Relaxed structures from a DFT study of an ordered monolayer of the alcohol C8H18O (R-OH → RO* + H*, R = octyl, H* on a surface anion) on bare GaN(10-10)

They can include metastable forms, forms that only their symmetry keeps from distorting, and reference structures, such as a clean host or a free molecule. Many lattices were held, and may come from another functional. Learned potentials proposed many of the starting structures, and made any amorphous part.

A slab (16 C, 24 Ga, 36 H, 24 N and 2 O atoms), relaxed in rev-vdW-DF2 with the first 24 atoms held:
102
Lattice="8.3763 4.5474 0 -2.4687 4.5474 0 0 0 42" pbc="T T F"
N 0.464 2.475 1
N 3.256 3.991 1
N 6.048 5.507 1
Ga 1.319 0.9 1.248
Ga 4.111 2.416 1.248
Ga 6.903 3.932 1.248
Ga -1.228 2.262 1.797
Ga 1.564 3.777 1.797
Ga 4.356 5.293 1.797
N -2.155 3.97 1.881
N 0.637 5.486 1.881
N 3.429 7.002 1.881
N -0.935 1.723 3.729
N 1.857 3.239 3.729
N 4.649 4.754 3.729
Ga -0.011 0.02 3.779
Ga 2.781 1.536 3.779
Ga 5.573 3.052 3.779
Ga 0.163 3.03 4.622
Ga 2.955 4.546 4.622
N -0.769 4.747 4.649
Ga 5.747 6.062 4.622
N 2.023 6.263 4.649
N 4.815 7.778 4.649
Ga 1.396 0.761 6.518
Ga 4.186 2.28 6.513
N 0.462 2.479 6.489
Ga 6.974 3.794 6.514
N 3.266 4.002 6.493
N 6.033 5.505 6.497
Ga 1.567 3.802 7.398
N 0.634 5.516 7.434
Ga 7.13 6.823 7.4
N 6.198 8.537 7.432
Ga 4.346 5.306 7.453
N 3.414 7.026 7.454
Ga 5.572 3.045 9.297
N 1.88 3.229 9.255
Ga -2.43 4.566 9.315
N 4.641 4.75 9.323
Ga 0.289 6.043 9.323
N 7.444 6.253 9.266
Ga 0.113 3.147 9.962
N -0.767 4.744 10.198
Ga 5.758 6.053 10.233
N 2.035 6.243 10.194
N 4.827 7.76 10.183
Ga 2.936 4.52 10.268
H 1.781 6.601 11.133
H 4.637 8.146 11.126
O 2.966 3.654 11.89
O 6.216 5.417 11.905
H -0.781 2.46 12.16
H 0.488 0.37 12.451
C 7.118 6.157 12.72
H 5.331 3.117 12.937
H 3.939 5.183 12.972
C 3.482 4.184 13.115
C -0.162 0.712 13.279
H 6.56 6.645 13.548
C 4.53 3.24 13.691
H 7.729 4.364 13.71
H 4.071 2.245 13.847
H 2.644 4.301 13.834
H 1.158 2.309 13.928
H 0.042 4.799 14.147
C 0.684 1.401 14.35
H 5.605 4.744 14.805
H 4.493 7.131 14.765
C -0.709 5.027 14.929
C 5.154 3.75 14.989
H 0.024 1.747 15.17
H -1.172 4.056 15.197
C 3.749 7.356 15.555
H 4.365 3.913 15.749
H 3.285 6.384 15.809
H 2.917 2.024 15.921
H 1.826 4.477 16.037
C -0.021 5.601 16.168
H 7.398 4.345 16.514
H 6.28 6.756 16.544
C 1.021 4.663 16.775
C 4.47 7.92 16.779
H 1.677 1.28 16.931
H 0.557 3.676 16.965
C 5.545 6.989 17.34
H 6.199 3.597 17.573
H 5.086 6.021 17.618
H 2.087 6.181 17.891
H 3.503 4.072 17.965
C 1.632 5.189 18.075
H -0.273 1.839 18.336
H -1.634 3.984 18.267
C 6.281 7.567 18.55
C 2.673 4.244 18.671
H 0.822 5.361 18.809
H 2.23 3.261 18.901
C -1.026 2.08 19.105
H 5.547 7.804 19.343
H 6.907 5.674 19.438
H 3.105 4.646 19.602
H -0.498 2.525 19.963

A slab (16 C, 24 Ga, 36 H, 24 N and 2 O atoms), relaxed in rev-vdW-DF2 with the first 24 atoms held:
102
Lattice="-8.053 1.5158 0 -0.3234 -6.0632 0 0 0 42" pbc="T T F"
N -2.652 -5.104 1
N -7.912 -2.072 1
N -5.12 -0.557 1
Ga -7.057 -3.647 1.248
Ga -4.265 -2.131 1.248
Ga -1.473 -0.616 1.248
Ga -1.551 -3.802 1.797
Ga -6.812 -0.77 1.797
Ga -4.02 0.746 1.797
N -5.271 -3.609 1.881
N -2.479 -2.093 1.881
N -7.74 0.939 1.881
N -1.259 -4.341 3.729
N -6.519 -1.309 3.729
N -3.727 0.207 3.729
Ga -0.334 -6.043 3.779
Ga -5.595 -3.012 3.779
Ga -2.803 -1.496 3.779
Ga -2.953 -4.549 4.622
N -6.677 -4.348 4.649
N -3.885 -2.832 4.649
Ga -8.214 -1.517 4.622
N -1.093 -1.316 4.649
Ga -5.422 -0.001 4.622
N -2.642 -5.098 6.49
Ga -6.984 -3.79 6.522
Ga -4.191 -2.261 6.507
N -7.921 -2.074 6.502
Ga -1.397 -0.755 6.513
N -5.13 -0.548 6.491
Ga -4.345 -5.286 7.386
N -5.273 -3.572 7.431
N -2.492 -2.077 7.438
Ga -6.835 -0.757 7.418
N -7.764 0.96 7.444
Ga -1.557 -3.796 7.456
N -3.71 0.201 9.237
Ga -8.352 -4.517 9.331
N -1.259 -4.336 9.326
Ga -5.607 -3.05 9.313
Ga -2.792 -1.503 9.275
N -6.51 -1.332 9.3
Ga -5.472 0.129 9.956
N -6.671 -4.346 10.182
N -3.866 -2.843 10.189
N -1.089 -1.334 10.162
Ga -2.956 -4.58 10.252
Ga -8.193 -1.524 10.281
H -1.296 -1.015 11.123
H -4.027 -2.542 11.162
O -3.113 -5.479 11.85
H -6.345 -2.986 12.127
O -8.053 -1.768 12.088
H -5.64 -0.534 12.432
C -6.909 -2.274 12.763
H -2.262 -2.998 12.89
H -1.449 -5.31 13.102
C -2.545 -5.129 13.111
C -6.006 -1.159 13.283
H -3.88 -3.483 13.502
C -2.795 -3.696 13.562
H -7.269 -2.863 13.633
H -5.099 -1.613 13.728
H -7.536 0.267 13.83
H -2.668 0.245 13.851
H -5.658 -4.641 14.184
C -6.689 -0.259 14.309
H -1.676 -1.433 14.868
C -2.302 -3.495 14.997
C -5.748 0.751 14.962
H -1.259 -3.862 15.07
H -7.133 -0.904 15.095
H -3.369 -1.643 15.344
H -4.878 0.219 15.396
C -2.35 -2.051 15.49
H -7.62 -3.953 15.618
H -2.899 -4.133 15.675
H -5.401 -2.793 15.945
C -6.749 -4.483 16.052
C -5.822 -3.467 16.718
H -6.84 0.901 16.823
H -1.34 0.159 16.902
C -1.961 -1.916 16.961
H -0.938 -2.316 17.104
H -4.956 -3.993 17.166
H -7.402 -2.14 17.336
H -3.034 -0.077 17.35
C -2.015 -0.486 17.496
H -2.624 -2.558 17.571
H -5.215 -0.891 17.65
C -6.521 -2.631 17.789
C -5.616 -1.573 18.419
H -6.918 -3.301 18.574
H -4.755 -2.038 18.929
H -1.443 -4.33 18.982
C -1.64 -0.386 18.975
H -0.603 -0.748 19.11
H -6.156 -0.963 19.161
H -3.13 -4.665 19.431
C -2.093 -5.031 19.529
H -2.28 -1.074 19.558
H -1.821 -4.982 20.594

A slab (16 C, 24 Ga, 36 H, 24 N and 2 O atoms), relaxed in rev-vdW-DF2 with the first 24 atoms held:
102
Lattice="8.3763 4.5474 0 -2.4687 4.5474 0 0 0 42" pbc="T T F"
N 0.464 2.475 1
N 3.256 3.991 1
N 6.048 5.507 1
Ga 1.319 0.9 1.248
Ga 4.111 2.416 1.248
Ga 6.903 3.932 1.248
Ga -1.228 2.262 1.797
Ga 1.564 3.777 1.797
Ga 4.356 5.293 1.797
N -2.155 3.97 1.881
N 0.637 5.486 1.881
N 3.429 7.002 1.881
N -0.935 1.723 3.729
N 1.857 3.239 3.729
N 4.649 4.754 3.729
Ga -0.011 0.02 3.779
Ga 2.781 1.536 3.779
Ga 5.573 3.052 3.779
Ga 0.163 3.03 4.622
Ga 2.955 4.546 4.622
N -0.769 4.747 4.649
Ga 5.747 6.062 4.622
N 2.023 6.263 4.649
N 4.815 7.778 4.649
Ga 1.395 0.76 6.52
Ga 4.186 2.283 6.511
N 0.461 2.479 6.496
Ga 6.974 3.793 6.513
N 3.268 4.004 6.492
N 6.036 5.504 6.495
Ga 1.569 3.807 7.397
N 0.633 5.519 7.431
Ga 7.127 6.816 7.408
N 3.413 7.027 7.449
N 6.197 8.533 7.435
Ga 4.35 5.31 7.453
Ga 2.756 1.506 9.317
Ga 5.572 3.051 9.289
N 1.889 3.244 9.264
Ga -2.431 4.555 9.318
N 4.655 4.761 9.313
N 7.448 6.245 9.285
Ga 0.114 3.155 9.933
N -0.763 4.746 10.188
N 2.022 6.259 10.188
N 4.822 7.745 10.18
Ga 2.964 4.551 10.262
Ga 5.775 6.041 10.282
H 1.803 6.617 11.136
H 4.614 8.079 11.135
H -0.189 0.629 11.947
O 3.168 3.852 11.95
O 6.091 5.463 12
H -0.671 3.098 12.386
C 7.372 5.511 12.625
H 1.384 4.676 12.705
H 3.147 6.5 12.764
C 2.432 4.46 13.014
C -0.621 2.328 13.188
H 0.44 2.278 13.501
H 7.342 4.783 13.46
C 3.055 5.74 13.566
H 2.364 3.715 13.832
H 4.086 5.531 13.9
H 5.843 7.424 14.036
H -0.993 4.893 14.193
H 1.177 6.49 14.33
C -1.481 2.788 14.362
H 5.286 3.826 14.504
C 2.205 6.312 14.702
C -0.998 4.104 14.97
H 6.908 6.548 15.141
C 5.222 3.059 15.3
H 0.058 3.994 15.285
H 2.11 5.555 15.505
H 3.788 7.439 15.654
H 7.957 4.677 15.853
H 1.116 2.125 16.002
H 3.333 3.744 16.108
C -1.831 4.567 16.163
H 4.947 5.659 16.334
C 4.369 3.577 16.459
C 1.127 1.331 16.775
H -1.825 3.778 16.939
H 2.185 1.225 17.08
C 4.902 4.858 17.098
H 4.298 2.79 17.236
H 5.944 4.695 17.43
H -0.758 1.902 17.657
H 0.819 3.893 17.847
C 0.294 1.782 17.974
H 3.023 5.494 17.958
H 4.656 7.434 18.184
C 4.067 5.336 18.287
C 0.796 3.084 18.595
H 0.292 0.979 18.737
C 4.608 6.617 18.922
H 1.822 2.968 18.982
H 4.028 4.532 19.046
H 5.627 6.464 19.314
H 0.156 3.416 19.428
H 3.975 6.957 19.757

A slab (8 C, 16 Ga, 18 H, 16 N and 1 O atoms), relaxed in rev-vdW-DF2 with the first 16 atoms held:
59
Lattice="5.5842 3.0316 0 -2.4687 4.5474 0 0 0 42" pbc="T T F"
N 0.464 2.475 1
N 3.256 3.991 1
Ga 1.319 0.9 1.248
Ga 4.111 2.416 1.248
Ga -1.228 2.262 1.797
Ga 1.564 3.777 1.797
N -2.155 3.97 1.881
N 0.637 5.486 1.881
N -0.935 1.723 3.729
N 1.857 3.239 3.729
Ga -0.011 0.02 3.779
Ga 2.781 1.536 3.779
Ga 0.163 3.03 4.622
Ga 2.955 4.546 4.622
N -0.769 4.747 4.649
N 2.023 6.263 4.649
Ga 1.396 0.759 6.522
Ga 4.187 2.276 6.514
N 0.461 2.478 6.5
N 3.255 3.991 6.49
Ga 1.563 3.8 7.412
Ga 4.335 5.306 7.412
N 0.632 5.515 7.44
N 3.408 7.022 7.438
N 1.877 3.229 9.287
Ga -2.435 4.56 9.326
N 4.638 4.726 9.291
Ga 0.296 6.042 9.326
Ga 0.094 3.143 9.953
N -0.769 4.743 10.204
N 2.037 6.243 10.183
Ga 2.96 4.537 10.266
H 1.865 6.622 11.131
O 3.371 3.891 11.944
H 1.834 2.465 12.135
H 0.782 4.767 12.326
C 2.326 3.291 12.71
C 1.257 4.266 13.192
H -0.267 2.734 13.427
H 2.8 2.798 13.581
H -1.503 4.868 13.574
H 1.74 5.06 13.791
C 0.171 3.567 14.013
C -0.95 4.504 14.462
H 0.631 3.095 14.902
H -0.513 5.402 14.941
H 4.454 3.608 14.974
H 3.255 5.955 14.969
C -1.921 3.839 15.436
C 4.98 3.228 15.872
H -1.364 3.496 16.33
H 2.284 3.825 16.345
H 1.115 6.178 16.281
H -0.198 1.091 16.382
C 3.98 2.527 16.794
C 2.822 3.427 17.222
H 2.04 6.698 17.689
H 2.092 2.885 17.845
H 3.184 4.291 17.802

A slab (8 C, 16 Ga, 18 H, 16 N and 1 O atoms), relaxed in rev-vdW-DF2 with the first 16 atoms held:
59
Lattice="0.3234 6.0632 0 -5.2608 3.0316 0 0 0 42" pbc="T T F"
N -4.797 5.507 1
N -2.005 7.022 1
Ga -3.942 3.932 1.248
Ga -1.15 5.448 1.248
Ga -1.228 2.262 1.797
Ga -3.697 6.809 1.797
N -2.155 3.97 1.881
N -4.624 8.518 1.881
N -0.935 1.723 3.729
N -3.404 6.27 3.729
Ga -0.011 0.02 3.779
Ga -2.48 4.567 3.779
N -3.561 3.231 4.649
N -0.769 4.747 4.649
Ga -5.098 6.062 4.622
Ga -2.306 7.578 4.622
Ga -3.872 3.802 6.511
Ga -1.069 5.298 6.521
N -4.801 5.519 6.5
N -2.002 7.017 6.492
Ga -1.25 2.275 7.411
N -2.181 3.99 7.435
Ga -3.693 6.835 7.418
N -4.626 8.547 7.434
N -0.94 1.7 9.285
Ga -2.444 4.558 9.319
Ga 0.296 6.048 9.316
N -3.383 6.262 9.304
Ga 0.086 3.156 9.956
N -3.556 3.213 10.158
N -0.774 4.753 10.184
Ga -2.294 7.563 10.28
H -3.69 3.454 11.152
O -2.383 1.454 12.087
H -3.561 5.221 12.185
H -1.116 5.679 12.439
C -1.863 6.359 12.891
C -3.149 5.582 13.155
H -4.537 3.088 13.557
H -2.156 3.717 13.638
H -3.911 6.262 13.578
H -1.459 6.705 13.861
C -2.899 4.401 14.092
C -4.15 3.605 14.457
H -4.947 4.299 14.787
H -2.439 4.791 15.02
H 0.048 4.297 15.062
H -3.074 1.896 15.219
C -3.881 2.576 15.555
C -4.776 7.81 15.958
H -3.485 3.097 16.448
H -0.303 5.448 16.357
H -0.846 2.364 16.533
H -3.66 6.073 16.589
C -4.447 6.735 16.997
C -0.398 2.867 17.406
H -1.182 3.498 17.859
H -4.006 7.217 17.89
H -0.127 2.09 18.138

A slab (8 C, 16 Ga, 18 H, 16 N and 1 O atoms), relaxed in rev-vdW-DF2 with the first 16 atoms held:
59
Lattice="5.5842 3.0316 0 -2.4687 4.5474 0 0 0 42" pbc="T T F"
N 0.464 2.475 1
N 3.256 3.991 1
Ga 1.319 0.9 1.248
Ga 4.111 2.416 1.248
Ga -1.228 2.262 1.797
Ga 1.564 3.777 1.797
N -2.155 3.97 1.881
N 0.637 5.486 1.881
N -0.935 1.723 3.729
N 1.857 3.239 3.729
Ga -0.011 0.02 3.779
Ga 2.781 1.536 3.779
Ga 0.163 3.03 4.622
Ga 2.955 4.546 4.622
N -0.769 4.747 4.649
N 2.023 6.263 4.649
Ga 1.394 0.761 6.513
Ga 4.188 2.275 6.522
N 0.463 2.476 6.489
N 3.254 3.995 6.498
Ga -1.228 2.286 7.409
Ga 1.544 3.792 7.409
N -2.16 3.999 7.439
N 0.614 5.507 7.438
Ga 2.819 1.531 9.324
N -0.914 1.711 9.287
N 1.847 3.216 9.283
Ga 3.088 7.558 9.327
Ga 2.886 4.664 9.952
N -0.759 4.729 10.188
N 2.022 6.262 10.196
Ga 0.154 3.015 10.254
H -0.965 5.089 11.138
O 0.496 2.364 11.939
H 3.166 2.23 12.304
H 1.531 4.178 12.299
C 1.291 3.201 12.788
C 2.593 2.527 13.204
H 3.718 4.357 13.51
H 0.699 3.465 13.688
H 2.911 7.073 13.699
H 2.349 1.595 13.75
C 3.455 3.44 14.076
C 4.742 2.778 14.569
H 2.865 3.779 14.95
H 0.189 1.586 15.033
H 2.029 6.365 15.063
H -0.626 4.208 15.228
C -0.063 0.634 15.539
C -1.253 4.541 16.077
H 2.288 1.841 16.396
H 4.864 3.938 16.389
H -1.508 3.622 16.641
H 1.492 4.496 16.666
C -0.433 5.476 16.967
C 0.847 4.831 17.496
H 1.409 1.266 17.814
H 0.621 3.945 18.111
H 1.433 5.531 18.112

A slab (16 C, 40 Ga, 36 H, 40 N and 2 O atoms), relaxed in rev-vdW-DF2 with the first 40 atoms held:
134
Lattice="-2.1454 10.6106 0 -8.053 1.5158 0 0 0 42" pbc="T T F"
N -2.328 0.959 1
N -7.589 3.991 1
N -4.797 5.507 1
N -2.005 7.022 1
N -7.266 10.054 1
Ga -6.734 2.416 1.248
Ga -3.942 3.932 1.248
Ga -1.15 5.448 1.248
Ga -6.411 8.479 1.248
Ga -3.619 9.995 1.248
Ga -1.228 2.262 1.797
Ga -6.489 5.293 1.797
Ga -3.697 6.809 1.797
Ga -8.957 9.841 1.797
Ga -6.165 11.357 1.797
N -4.948 2.455 1.881
N -2.155 3.97 1.881
N -7.416 7.002 1.881
N -4.624 8.518 1.881
N -9.885 11.549 1.881
N -0.935 1.723 3.729
N -6.196 4.754 3.729
N -3.404 6.27 3.729
N -8.665 9.302 3.729
N -5.873 10.818 3.729
Ga -0.011 0.02 3.779
Ga -5.272 3.052 3.779
Ga -2.48 4.567 3.779
Ga -7.74 7.599 3.779
Ga -4.948 9.115 3.779
Ga -2.63 1.514 4.622
N -6.354 1.715 4.649
N -3.561 3.231 4.649
Ga -7.89 4.546 4.622
Ga -5.098 6.062 4.622
N -8.822 6.263 4.649
Ga -2.306 7.578 4.622
N -6.03 7.778 4.649
N -3.238 9.294 4.649
Ga -7.567 10.609 4.622
N -2.327 0.958 6.492
Ga -6.659 2.278 6.524
Ga -3.863 3.792 6.516
N -7.595 3.996 6.502
Ga -1.072 5.299 6.524
N -4.801 5.505 6.486
N -2.006 7.021 6.496
Ga -6.34 8.346 6.512
Ga -3.539 9.851 6.523
N -7.262 10.066 6.5
Ga -4.015 0.78 7.417
Ga -1.247 2.267 7.427
N -4.954 2.488 7.441
N -2.173 3.987 7.442
Ga -6.492 5.315 7.411
Ga -3.72 6.823 7.399
N -7.421 7.033 7.444
N -4.652 8.537 7.435
Ga -8.973 9.872 7.387
N -9.9 11.579 7.44
N -0.949 1.701 9.307
Ga -5.292 3.019 9.328
Ga -2.435 4.557 9.329
N -6.182 4.752 9.292
N -3.405 6.246 9.255
Ga -7.755 7.541 9.332
Ga -4.905 9.12 9.314
N -8.637 9.274 9.304
N -5.845 10.819 9.298
Ga -2.146 10.608 9.38
Ga -7.959 4.659 9.989
Ga -2.382 7.69 9.959
Ga -7.626 10.764 9.951
N -6.358 1.729 10.207
N -3.561 3.223 10.177
Ga -5.088 6.053 10.225
N -8.823 6.263 10.22
N -6.017 7.77 10.187
N -3.242 9.284 10.183
Ga -2.623 1.516 10.309
H -3.742 3.551 11.142
H -6.171 8.05 11.168
O -4.795 5.464 11.939
H -2.332 6.821 11.91
H -7.936 3.201 12.02
O -2.599 1.215 12.113
H -3.405 10.228 12.337
C -1.55 0.566 12.829
H -2.319 5.284 12.753
H -4.572 7.378 12.803
C -4.207 6.332 12.904
C -2.683 6.322 12.854
C -0.31 1.439 13.02
H -5.66 3.507 13.103
H -8.212 9.148 13.075
H -6.958 1.338 13.278
H -0.597 2.396 13.493
H -8.192 7.499 13.726
C -7.267 2.252 13.824
H -4.102 10.924 13.828
H -4.527 5.985 13.906
C -8.539 8.53 13.939
C -2.013 7.024 14.026
C -6.04 3.13 14.07
H -3.282 3.628 14.08
H -2.378 8.066 14.106
H -4.581 1.539 14.233
H -5.934 9.499 14.353
H -6.349 4.028 14.643
H -7.684 1.917 14.795
C -4.908 2.421 14.818
H -2.323 6.514 14.958
H -6.069 7.863 15.021
C -3.7 3.329 15.06
H -0.98 3.973 15.161
C -6.347 8.92 15.203
C -7.87 9.04 15.215
H -2.245 1.771 15.409
H -8.16 10.093 15.389
H -4.039 4.261 15.556
H -3.687 9.695 15.721
H -5.286 2.041 15.788
C -2.591 2.697 15.902
C -1.405 3.637 16.123
H -8.266 8.465 16.074
H -3.946 8.099 16.457
C -4.191 9.17 16.55
C -5.702 9.392 16.507
H -1.71 4.538 16.681
H -8.65 4.665 16.691
H -5.928 10.464 16.654
H -3.004 2.387 16.88
H -6.176 8.86 17.353
H -3.752 9.536 17.492

A slab (16 C, 40 Ga, 36 H, 40 N and 2 O atoms), relaxed in rev-vdW-DF2 with the first 40 atoms held:
134
Lattice="-13.6372 -1.5158 0 -0.3234 -6.0632 0 0 0 42" pbc="T T F"
N -5.444 -6.62 1
N -13.497 -5.104 1
N -2.652 -5.104 1
N -10.705 -3.588 1
N -7.912 -2.072 1
Ga -12.642 -6.679 1.248
Ga -9.85 -5.163 1.248
Ga -7.057 -3.647 1.248
Ga -4.265 -2.131 1.248
Ga -1.473 -0.616 1.248
Ga -4.343 -5.317 1.797
Ga -12.396 -3.802 1.797
Ga -1.551 -3.802 1.797
Ga -9.604 -2.286 1.797
Ga -6.812 -0.77 1.797
N -10.855 -6.64 1.881
N -8.063 -5.125 1.881
N -5.271 -3.609 1.881
N -13.324 -2.093 1.881
N -2.479 -2.093 1.881
N -4.051 -5.856 3.729
N -12.104 -4.341 3.729
N -1.259 -4.341 3.729
N -9.312 -2.825 3.729
N -6.519 -1.309 3.729
Ga -11.179 -6.043 3.779
Ga -0.334 -6.043 3.779
Ga -8.387 -4.527 3.779
Ga -5.595 -3.012 3.779
Ga -2.803 -1.496 3.779
N -12.261 -7.38 4.649
Ga -5.745 -6.065 4.622
N -9.469 -5.864 4.649
Ga -2.953 -4.549 4.622
N -6.677 -4.348 4.649
Ga -11.006 -3.033 4.622
Ga -0.161 -3.033 4.622
N -3.885 -2.832 4.649
Ga -8.214 -1.517 4.622
N -1.093 -1.316 4.649
Ga -12.565 -6.826 6.529
N -5.444 -6.612 6.489
Ga -9.776 -5.303 6.529
N -13.507 -5.111 6.497
N -2.643 -5.097 6.488
Ga -6.982 -3.791 6.522
N -10.719 -3.588 6.504
Ga -4.187 -2.264 6.506
N -7.912 -2.072 6.5
Ga -1.395 -0.754 6.51
Ga -7.15 -6.799 7.385
N -10.868 -6.613 7.439
Ga -4.341 -5.282 7.381
N -8.075 -5.093 7.445
Ga -12.43 -3.799 7.428
N -5.272 -3.569 7.432
Ga -9.626 -2.26 7.392
N -13.354 -2.076 7.444
N -2.49 -2.077 7.433
Ga -1.553 -3.796 7.451
N -4.038 -5.865 9.231
Ga -13.938 -7.547 9.33
N -12.12 -4.372 9.307
N -1.265 -4.334 9.317
Ga -5.614 -3.062 9.312
N -9.292 -2.854 9.304
Ga -2.789 -1.503 9.264
N -6.5 -1.334 9.3
Ga -11.16 -6.067 9.381
Ga -8.364 -4.563 9.391
Ga -5.793 -5.922 9.952
Ga -11.091 -2.919 9.955
Ga -8.291 -1.38 9.976
N -12.261 -7.387 10.172
N -9.469 -5.855 10.223
Ga -2.951 -4.572 10.234
N -6.664 -4.337 10.217
N -3.869 -2.84 10.171
N -1.105 -1.319 10.172
Ga -0.163 -3.04 10.305
H -4.023 -2.532 11.142
H -1.286 -1.009 11.142
O -2.998 -5.342 11.905
H -11.672 -5.343 12.11
O -13.699 -4.763 12.112
H -4.868 -0.759 12.149
H -6.682 -2.652 12.303
H -8.377 -4.457 12.484
H -13.196 -7.311 12.554
H -4.399 -3.944 12.634
H -6.317 -5.606 12.819
C -12.551 -5.286 12.785
H -7.817 -1.384 12.857
C -3.655 -4.694 12.99
H -9.642 -3.353 13.046
C -5.575 -6.377 13.103
C -7.07 -2.132 13.202
C -12.817 -6.672 13.37
C -8.814 -4.007 13.393
H -12.29 -4.577 13.598
H -2.918 -4.151 13.614
H -11.854 -7.12 13.69
H -10.022 -5.796 13.733
C -4.396 -5.73 13.826
C -5.926 -1.414 13.919
H -0.778 -0.957 14.007
C -7.755 -3.163 14.1
H -3.353 -0.447 14.128
H -5.165 -2.159 14.222
C -9.371 -5.109 14.293
H -1.033 -4.536 14.263
C -13.799 -6.671 14.538
H -6.978 -3.84 14.509
H -8.551 -5.703 14.73
H -4.761 -5.251 14.754
H -6.303 -0.971 14.861
C -0.316 -0.497 14.903
H -8.201 -2.652 14.975
H -9.957 -4.692 15.129
H -13.083 -2.653 15.15
H -2.395 -2.222 15.261
H -13.336 -6.183 15.419
H -2.418 -5.821 15.88
C -1.319 -0.526 16.058
C -1.996 -1.885 16.24
H -4.263 -3.539 16.421
H -1.243 -2.645 16.525
H -3.87 -1.103 16.974
H -0.818 -0.23 17
C -3.132 -1.876 17.263
C -3.83 -3.23 17.389
H -3.122 -4.016 17.697
H -4.648 -3.203 18.125
H -2.737 -1.565 18.247

A slab (16 C, 40 Ga, 36 H, 40 N and 2 O atoms), relaxed in rev-vdW-DF2 with the first 40 atoms held:
134
Lattice="-2.1454 10.6106 0 -8.053 1.5158 0 0 0 42" pbc="T T F"
N -2.328 0.959 1
N -7.589 3.991 1
N -4.797 5.507 1
N -2.005 7.022 1
N -7.266 10.054 1
Ga -6.734 2.416 1.248
Ga -3.942 3.932 1.248
Ga -1.15 5.448 1.248
Ga -6.411 8.479 1.248
Ga -3.619 9.995 1.248
Ga -1.228 2.262 1.797
Ga -6.489 5.293 1.797
Ga -3.697 6.809 1.797
Ga -8.957 9.841 1.797
Ga -6.165 11.357 1.797
N -4.948 2.455 1.881
N -2.155 3.97 1.881
N -7.416 7.002 1.881
N -4.624 8.518 1.881
N -9.885 11.549 1.881
N -0.935 1.723 3.729
N -6.196 4.754 3.729
N -3.404 6.27 3.729
N -8.665 9.302 3.729
N -5.873 10.818 3.729
Ga -0.011 0.02 3.779
Ga -5.272 3.052 3.779
Ga -2.48 4.567 3.779
Ga -7.74 7.599 3.779
Ga -4.948 9.115 3.779
Ga -2.63 1.514 4.622
N -6.354 1.715 4.649
N -3.561 3.231 4.649
Ga -7.89 4.546 4.622
Ga -5.098 6.062 4.622
N -8.822 6.263 4.649
Ga -2.306 7.578 4.622
N -6.03 7.778 4.649
N -3.238 9.294 4.649
Ga -7.567 10.609 4.622
N -2.338 0.956 6.499
Ga -6.656 2.271 6.523
Ga -3.867 3.791 6.515
N -7.582 3.998 6.5
N -4.796 5.506 6.488
Ga -9.125 6.826 6.521
N -2.007 7.027 6.495
Ga -6.341 8.342 6.513
Ga -3.54 9.851 6.525
N -7.267 10.059 6.495
Ga -4.044 0.761 7.425
Ga -1.237 2.275 7.385
N -4.951 2.485 7.441
N -2.173 3.986 7.441
Ga -6.484 5.322 7.414
Ga -3.717 6.828 7.403
N -7.422 7.03 7.44
N -4.653 8.539 7.436
Ga -8.964 9.874 7.414
N -9.902 11.581 7.434
N -0.92 1.699 9.296
Ga -5.331 2.981 9.327
Ga -2.429 4.584 9.318
N -6.167 4.743 9.29
N -3.413 6.251 9.274
Ga -7.758 7.569 9.329
Ga -4.915 9.106 9.321
N -8.649 9.286 9.279
N -5.887 10.798 9.313
Ga -10.155 12.101 9.38
Ga -2.373 7.704 9.945
Ga -2.659 1.551 10.015
Ga -7.938 4.673 9.974
N -6.357 1.726 10.238
N -3.556 3.221 10.186
N -8.819 6.262 10.201
N -6.02 7.752 10.187
N -3.247 9.294 10.19
Ga -5.097 6.049 10.251
Ga -7.649 10.662 10.27
H -3.753 3.576 11.14
H -6.248 8.13 11.126
O -4.691 5.377 11.919
O -7.305 9.844 11.903
H -0.857 0.399 12.081
H -2.114 1.677 12.23
H -1.974 5.512 12.255
H -4.799 9.483 12.316
H -4.173 1.03 12.377
H -3.802 7.246 12.362
H -8.075 4.327 12.561
C -1.34 1.09 12.796
C -3.95 6.23 12.8
C -6.551 10.638 12.813
H -6.569 2.458 13.005
C -2.592 5.644 13.164
C -5.256 9.933 13.216
C -8.367 3.593 13.347
H -2.747 4.632 13.585
H -4.543 6.39 13.725
H -7.907 7.331 13.72
H -1.679 7.524 13.743
H -7.159 10.86 13.713
C -7.097 2.914 13.865
H -5.96 4.738 13.924
H -5.506 9.101 13.894
C -4.22 10.867 13.852
H -0.78 2.689 14.143
H -4.293 2.884 14.168
C -1.848 6.517 14.176
H -3.476 10.266 14.403
H -7.364 2.084 14.546
H -2.551 0.924 14.597
C -6.175 3.89 14.595
C -8.556 7.451 14.609
C -4.864 3.244 15.041
H -8.711 6.435 15.023
H -2.484 6.662 15.07
H -5.893 7.487 15.225
H -7.684 9.327 15.217
H -6.704 4.303 15.474
H -4.225 3.955 15.59
C -7.844 8.319 15.646
H -5.047 2.377 15.699
C -6.502 7.753 16.11
H -3.71 8.053 16.444
H -8.505 8.464 16.522
H -5.616 9.689 16.466
H -6.664 6.803 16.655
C -5.71 8.72 16.991
C -4.319 8.201 17.351
H -4.378 7.23 17.871
H -6.285 8.929 17.912
H -3.778 8.9 18.007
